Simulation summary

Q: What does r2SCAN on HSE06 geometries give for S on O's site next to Sn on Si's site in α-quartz SiO2 (P3221) (charge -1, spin 1/2, about C1 symmetry, nucleus: O with 1 Si at 1.58 Å and 1 Sn at 1.98 Å, 1.98 Å from the atom with the most spin)?
A: The quadrupole coupling eQVzz/h of ¹⁷O is -4.23 MHz and the net spin on the atom (in its Voronoi cell) is 0.035 electrons.

Task: estimate the r²SCAN result for a free-standing 1.84 nm thick (100) film of NbP (I41md) (11 atomic layers) (remark: magnetic here, unlike the bulk, perhaps spuriously; functionals differ widely on its moments).
Answer: largest atomic magnetic moment 0.52 μB, lowest atomic magnetic moment (negative if opposed to the largest) -0.09 μB and net sum of the atomic magnetic moments (per 44-atom cell) 0.94 μB

Task: estimate the PBEsol ΔSCF on r2SCAN+rVV10 geometries result for an O atom (bonded to H and C, and to Hf of the surface; donating an H bond to O) of intact adsorbed acetylacetone (enol) on F-terminated amorphous HfO$_2$ (6.7 F nm⁻²) (coverage = 0.84/nm2) (remark: not checked against measurements; one small patch, and a learned potential made the glass; the surface is metastable, as it has a lower form).
Answer: core-level O 1s binding-energy shift (relative to O bonded to H and C in gaseous Hacac) 1.10 eV

Q: What does r²SCAN give for zinc blende GaN co-doped with 12.5% Sr and 12.5% Hf on the cation sites (stress-free, Ga$_{36}$Sr$_6$Hf$_6$N$_{48}$ SQS supercell, one configuration) (remark: not checked against measurements)?
A: The lattice constant a is 4.682 Å.

Q: What does PBEsol on r2SCAN+rVV10 geometries give for a freestanding (100)-oriented antipolar Pbca ZrO$_2$ thin film with a thickness of 6 cation layers (Miller indices based on a 10.1 × 5.3 × 5.1 Å unit cell, each surface carrying 2 extra O in peroxide form per 27 Å² cell) (remark: not checked against measurements; the bare film is only metastable)?
A: The energy change from the bare film (per O added as a peroxide, taking up O2, negative if favorable) is 0.048 eV.

Q: What does RPBE//rev-vdW-DF2 give for NH$_2$ on Me-amd-precovered Ir(111) (2.5 Me-amd/nm²) (1.61 nm² cell, Me-amd: N,N'-dimethylacetamidinate) (remark: the same calculation in rev-vdW-DF2 missed its lab check on clean surfaces; the clean surface's cell may differ in width)?
A: The change in adsorption energy from the clean surface (positive if weaker) is 0.21 eV.

Q: What does r2SCAN+rVV10//rev-vdW-DF2 give for the reaction Al(Me-amd)I2* → Al(Me-amd)I* + I* on Al-terminated NiAl(100) (Me-amd: N,N'-dimethylacetamidinate) (remark: the same calculation in rev-vdW-DF2 missed its lab check; a bond is so stretched that an adsorbate may be little more than its pieces; close to its periodic image, so may depend on the cell's size; no saddle was found on the path)?
A: The energy of the proposed path's top above the adsorbed reactant is 0.16 eV.

Q: What does r²SCAN give for an O atom (bonded to 2 In and 1 Ga; to 3 In and 1 Ga without the defect; 2.65 Å from the defect) at an O vacancy holding one H (charge -1; as H on metal; the missing O was bonded to 1 In and 2 Ga; nearest metals In at 1.7 Å, Ga at 1.9 Å, Ga at 2.4 Å, In at 3.2 Å and Ga at 3.4 Å) in a-InGaO (In:Ga = 2:1) (remark: not checked against measurements; a learned potential made the glass; it may ionize in a larger cell; metals trap two of the electrons, and in HSE06 such forms are almost never as stable as charge +1; without the cell's charged background, about 0.2 eV higher per unit of positive charge; with the core hole its sign may differ)?
A: The initial-state O 1s binding-energy shift (relative to its element's mean in the defect-free film) is -0.15 eV and the initial-state O 1s binding-energy shift (relative to the same atom without the defect) is -0.04 eV.

Q: What does r²SCAN give for ZnSe (F-43m) with Cl on 1.56% of the Se sites (3.4×10²⁰ cm⁻³) (periodic array of neutral dopants, at the undoped r2SCAN lattice, no spin-orbit coupling) (remark: not checked against measurements)?
A: The Fermi level above the conduction band edge (undoped host with as many electrons in rigid bands) is 0.876 eV and the density of states at the Fermi level (undoped host with as many electrons in rigid bands) is 8.8e+20 per eV per cm³.

Q: What does r2SCAN with half a core hole give for an O atom (of a hydroxyl; neighbours Zn at 2.04 Å (which has 4 O), In at 2.20 Å (6 O), Zn at 2.25 Å (4 O); H at 0.965 Å; 0.97 Å from the defect) at interstitial H (charge +1; as a hydroxyl; nearest metals Zn at 2.6 Å, In at 2.7 Å, Zn at 2.8 Å, In at 2.9 Å and In at 3.2 Å) in amorphous In-Zn oxide (In:Zn = 5:1) (1 eV broadening, energy scale calibrated to ZnO's measured peak) (remark: not checked against measurements; a learned potential made the glass)?
A: The peak cross-section of the O K-edge absorption (1st of 3 peaks) is 1.40 Mb, the peak cross-section of the O K-edge absorption (2nd of 3 peaks) is 1.12 Mb and the peak cross-section of the O K-edge absorption (3rd of 3 peaks) is 0.50 Mb.

Task: estimate the r²SCAN result for an extra Ar atom in amorphous Ta36Si14N50 (mean over cells, without zero-point energy) (remark: not checked against measurements; the glass itself settled at a site, which makes this unsure; a most stable site has a host atom moved to another place, and a lower one may have been missed; a learned potential made the glass).
Answer: solution energy at the most stable site (per atom, from Ar gas) 2.74 eV

Q: What does r²SCAN give for B on Si's site with added H near the interface of pseudomorphic Si0.75Ge0.25 on Si(001) (distance from interface 1 into the Si$_{0.75}$Ge$_{0.25}$: 3.4 Å) (remark: one site in one model; not checked against measurements)?
A: The binding energy (positive if bound) relative to interstitial H 8.3 Å into the Si0.75Ge0.25 (Fermi level at the VBM of Si0.75Ge0.25) is 0.83 eV, the binding energy (positive if bound) relative to interstitial H 8.3 Å into the Si0.75Ge0.25 (Fermi level at mid-gap of Si0.75Ge0.25) is 0.77 eV and the binding energy (positive if bound) relative to interstitial H 8.3 Å into the Si0.75Ge0.25 (Fermi level at the CBM of Si0.75Ge0.25) is 0.20 eV.

Q: What does r2SCAN+rVV10 + harmonic transition-state theory on rescaled rev-vdW-DF2 geometries and vibrations give for sulfur diffusion from below toward the Pd(111) surface (1.7 S atoms/nm², from the lowest-energy site at a depth of 2.15–4.3 Å to the lowest-energy site within 2.15 Å below the surface) (remark: not checked against measurements; the saddle leads to a state with a displaced host atom)?
A: The log10 of the rate constant in s⁻¹ (200 °C) is 5.0, the log10 of the rate constant in s⁻¹ (300 °C) is 6.5 and the log10 of the rate constant in s⁻¹ (400 °C) is 7.5.

Task: estimate the HSE06-D3(BJ)//r2SCAN+rVV10 result for the reaction O-H* + Sn(OMe)4 → O-Sn(OMe)3* + MeOH (first ligand exchange) on InGaZnO$_4$ (amorphous, OH coverage 6.9 nm⁻²) (1.16 nm² supercell) (remark: one patch of a glass that a learned potential made).
Answer: lowest unoccupied level of the slab (after the step, with any gaseous product gone, relative to vacuum) -3.50 eV

Task: estimate the r2SCAN+rVV10 result for initially bare hexagonal La2O3(0001), after adsorbing 1.7 HBr per nm² (1.20 nm² cell).
Answer: number of broken back bonds in the cell 0

Q: What does HSE give for interstitial oxygen in amorphous indium gallium oxide (In:Ga = 1:1) (at a site where it relaxes in charge state 0 to a peroxide ion, with O–In bonds of 2.26, 2.31 and 2.41 Å on one O and 2.16 and 2.30 Å on the other) (remark: a learned potential made the glass; not checked against measurements, and a related check on crystals missed; one site in one model)?
A: The transition level above valence band (0/-2) is 1.46 eV.

Q: What does RPBE//rev-vdW-DF2 give for the decomposition of surface-bound MoOCl$_4$ to surface-bound MoCl$_4$ and O on Mo(321) with 7.2 coadsorbed Cl atoms per nm² (surface cell area 1.11 nm²) (remark: an adsorbed state may be short-lived; it may split as it lands; the layer rearranges into a higher form than its reference, and a lower one may exist; further bonds break past the saddle; the reactant is unbound in this method, so this means little)?
A: The activation barrier from the adsorbed reactant is 0.39 eV.

Q: What does r²SCAN give for Cl substituting for Sc at the metastable form of the coincidence interface of Al3Sc(111) with N-terminated wurtzite AlN(000-1) (most stable site, one solute atom per 1.16 nm², matched at 4:13 surface cells, rotated by 13.9°, AlN strained by 3.2% and 3.2%) (remark: an idealized interface, with no sites tried inside the AlN; the clean interface may be only metastable)?
A: The shortest Cl-Al distance from the solute is 2.48 Å, the shortest Cl-Sc distance from the solute is 2.49 Å, the shortest Cl-N distance from the solute is 2.95 Å, the Bader charge of the Cl solute is -0.92 e and the Voronoi volume of the Cl solute is 21.6 Å³.

Q: What does CCSD(T) with a fixed core hole on r2SCAN+rVV10 geometries give for a C atom (bonded to 3 H and C) of gaseous butylamine (BuNH2) (molecule in vacuo)?
A: The core-level C 1s binding-energy shift (relative to C bonded to 4 H in gaseous CH4) is -0.27 eV.

Task: estimate the TASK result for Zn on Al's site near the interface of amorphous Al2O3 on amorphous InGaZn4O7 (0.1 Å into the amorphous Al2O3 from interface 2, at a site bonded to 4 O) (remark: one site in one model; shallow levels aren't counted).
Answer: stable charge across the gap of amorphous InGaZn4O7 -1 e

Q: What does TASK on r2SCAN geometries give for zirconium-doped GeO$_2$ in the rutile (P42/mnm) structure (Zr on 6.25% of Ge sites, 2.2×10²¹ Zr atoms per cm³) (periodic charge-neutral doping, pristine r2SCAN lattice constants, SOC not included) (remark: not checked against measurements)?
A: The mean energy of the Zr d level in the conduction band (above the valence band edge) is 5.79 eV, the bottom of the Zr d level in the conduction band (above the valence band edge) is 5.08 eV, the top of the Zr d level in the conduction band (above the valence band edge) is 6.40 eV, the filling of the Zr d level in the conduction band is 0.0 % and the share on Zr of the Zr d level in the conduction band is 65 %.

Q: What does HSE give for N on O's site next to Y on Ge's site in alpha-quartz GeO2 (P3121) (in its lowest form at each charge) (remark: the pair may not be bound; not checked against measurements)?
A: The transition level above valence band (-1/-2) is 3.62 eV.

Q: What does HSE06 on r2SCAN+rVV10 geometries give for polar Pca2₁ Hf$_{0.5}$Zr$_{0.5}$O$_2$ containing Zn on 3.12% of cation sites together with compensating O-site vacancies on 1.56% of O sites (film constrained in plane to the (111) net of the polar phase, biaxially strained by 0%, own lowest-energy orientation, alloy modeled by one Zr$_{16}$Hf$_{15}$ZnO$_{63}$ SQS) (remark: not checked against measurements)?
A: The highest filled level relative to the polar Pca21 film's (aligned at the anions) is 0.00 eV and the lowest empty level relative to the polar Pca21 film's (aligned at the anions) is 0.00 eV.

Task: estimate the HISS result for interstitial-type O defect near the boundary of non-crystalline HfO$_2$ on non-crystalline InGaZnO$_4$ (0.7 Å into amorphous InGaZnO$_4$ from interface 2, bonded to 1 Hf + 1 In + 1 O at charge +1 and to 2 Hf + 1 In at charge -2) (remark: one site in one model; the defect moves or rebonds away from this site; the same calculation in HSE06 missed its lab check).
Answer: effective correlation energy U (charge -1) -1.02 eV

Q: What does RPBE give for Ni on the Ti site at the (131) twin boundary in C54 TiSi$_2$ (one solute per 0.73 nm² of boundary, lattice parameters ordered a < b < c) (remark: not checked against measurements)?
A: The segregation energy from a substitutional site in bulk TiSi2 (negative if bound) (most stable site) is -0.72 eV.

Q: What does TASK on r2SCAN geometries give for SiC (polytype 3C, space group F-43m, dopant V, Si-site dopant occupancy 6.25%, concentration 3.0×10²¹ cm⁻³) (neutral dopants in a periodic supercell, lattice constants fixed at the undoped r2SCAN values, -42m site symmetry, without SOC) (remark: not checked against measurements; another form is close in energy, and other methods may prefer it)?
A: The mean energy of the lowest minority-spin V d level in the conduction band (above the valence band edge) is 3.58 eV, the bottom of the lowest minority-spin V d level in the conduction band (above the valence band edge) is 2.63 eV, the top of the lowest minority-spin V d level in the conduction band (above the valence band edge) is 4.18 eV, the filling of the lowest minority-spin V d level in the conduction band is 0.0 % and the share on V of the lowest minority-spin V d level in the conduction band is 70 %.

Q: What does DD-PBE0 give for O vacancy in amorphous In–Ga–Mg–O with a cation ratio In:Ga:Mg of 1:1:1 (sample size 24 (sites that can act as electron traps), Fermi level at E$_C$) (remark: a learned potential made the glass; not checked against measurements)?
A: The share of sites whose stable charge is 0 is 100 %.

Task: estimate the r2SCAN ΔSCF result for an N atom (bonded to 6 Ti at 2.07 to 2.15 Å; 3.0 Å from the defect's centre; 2.2 Å into the electrode from the electrode's other outer plane) at O on N's site (4.3 Å into the electrode from the electrode's outer plane) in a stack of TiN(001)/a-ZrO$_2$/TiN(001) (+5.2 O/nm²) (remark: atoms' shifts narrowly missed their lab check; one small model of the interface).
Answer: core-level N 1s binding energy (from the Fermi level, calibrated to one measured line) 397.22 eV and core-level N 1s binding-energy shift (relative to the mean line inside the electrode without the defect) -0.06 eV

Q: What does LAK with a full core hole on r2SCAN geometries give for an O atom (neighbours Ga at 1.81 Å (which has 4 O), Ga at 1.85 Å (3 O), In at 2.24 Å (6 O); 3.26 Å from the defect) at an O vacancy (charge 0; the missing O was bonded to 1 In and 2 Ga; nearest metals Ga at 1.7 Å, Ga at 1.8 Å, In at 2.6 Å, In at 3.2 Å and Zn at 3.5 Å) in amorphous In-Ga-Zn oxide (In:Ga:Zn = 2:3:1) (remark: such values missed their lab check; a learned potential made the glass)?
A: The shift of the onset of the O K-edge absorption (relative to the same atom without the defect) is -0.36 eV and the shift of the centroid of the O K-edge absorption (relative to the same atom without the defect) is 0.32 eV.

Task: estimate the PBEsol on HSE06+D3(BJ) geometries result for S on O's site (charge 0; 1.0 Å into the amorphous Al2O3 from the interface; nearest its centre are S at 0.0 Å, Al at 2.2 Å and Al at 2.3 Å) in a stack of a-Al$_2$O$_3$/1L-MoS$_2$ heterostructure (remark: atoms' shifts narrowly missed their lab check; one small model of the interface).
Answer: initial-state S 2p binding-energy shift caused by the defect (one atom 3.1 Å from the defect's centre) -0.07 eV, initial-state O 1s binding-energy shift caused by the defect (one atom 3.2 Å from the defect's centre, the 3rd highest in value of 3 sorts there) -0.22 eV, initial-state O 1s binding-energy shift caused by the defect (one atom 3.2 Å from the defect's centre, the 2nd highest in value of 3 sorts there) -0.02 eV, initial-state O 1s binding-energy shift caused by the defect (mean over 2 atoms 3.2 Å from the defect's centre, the highest in value of 3 sorts there) 0.12 eV, initial-state S 2p binding-energy shift caused by the defect (mean over 2 atoms 3.3 Å from the defect's centre) -0.08 eV and initial-state O 1s binding-energy shift caused by the defect (one atom 3.4 Å from the defect's centre) 0.03 eV

Q: What does TASK on r2SCAN geometries give for β-Ga2O3 (C2/m) with P on 1.67% of the Ga sites (6.3×10²⁰ cm⁻³) (periodic array of neutral dopants, site beside 4 O, at the undoped r2SCAN lattice, site symmetry m, no spin-orbit coupling) (remark: the same calculation in HSE06 missed its lab check)?
A: The calculated change in the band gap (undoped host with as many electrons in jellium) is -0.045 eV, the rise of the absorption edge (undoped host with as many electrons in jellium) is 1.110 eV, the optical effective mass (undoped host with as many electrons in jellium) is 0.465 m_e and the unscreened plasma energy (undoped host with as many electrons in jellium) is 1.94 eV.

Q: What does r2SCAN+rVV10 give for a slab model of the tetragonal ZrO$_2$ (101) surface (P42/nmc, free-standing, 6 cation layers) (indexed on a 3.6 × 3.6 × 5.2 Å cell, with 2 H2O taken up on each face, doped with 1 Ge for Zr per 45 Å² cell, dopants in the middle layers) (remark: not checked against measurements; sensitive to the arrangement of H; the k-mesh can miss a band edge)?
A: The ionisation energy (mean of both faces) is 6.88 eV, the electron affinity (mean of both faces) is 2.21 eV and the calculated band gap (counting any surface states) is 4.7 eV.